Calculated properties

Q: What does HSE06 on r2SCAN geometries give for an O atom (bonded to 3 In and 1 Ga; 3.72 Å from the defect) at interstitial H (charge -1; as a hydroxyl; nearest metals In at 2.4 Å, Zn at 2.5 Å, Ga at 2.6 Å, Zn at 2.9 Å and In at 3.0 Å) in amorphous InGaZnO$_4$ (remark: such values missed their lab check; a learned potential made the glass; the structure isn't a minimum in HSE06; it may ionize in a larger cell; metals trap two of the electrons, and in HSE06 such forms are almost never as stable as charge +1)?
A: The quadrupole coupling C_Q of ¹⁷O is -4.35 MHz.

Task: estimate the HSE06 on r2SCAN geometries result for an O atom (bonded to 3 Ga at 1.84 to 1.93 Å) (the higher in coupling of 2 such) in amorphous In-Ga-Zn-O (In:Ga:Zn = 1:2:1) (pristine, quenched model 3) (remark: such values missed their lab check; a learned potential made the glass).
Answer: quadrupole coupling C_Q of ¹⁷O 6.12 MHz